DFT results

CeB12H12 (P31c, trigonal) | r2SCAN | magnetic moment at the Ce site 1.60 μ_B
Fr2GeOS2 (C2/m) | r2SCAN+rVV10 | ΔE_hull 0.0 meV/atom | mass density 5.17 g cm⁻³ | ΔHf (incl. SOC) -1.397 eV atom⁻¹
LiMnF4·H2O (Pnma, orthorhombic) | r2SCAN+U shifted to the HSE06 gap | photon energy at which the direct absorption coefficient reaches 1 μm⁻¹ 3.79 eV | calculated absorption threshold measured from the band-gap energy 0.09 eV | photon energy at which the direct absorption coefficient reaches 10 μm⁻¹ 3.84 eV | linear absorption coefficient (direct transitions, 589 nm) 0.00 per μm | ideal solar conversion efficiency of a 0.5 micron thick PV cell without phonon-assisted absorption 0.3 %
Ca2Au4Ga3Al (P-4m2, tetragonal) | r2SCAN | DOS at the Fermi level (SOC included) 0.38 per eV per atom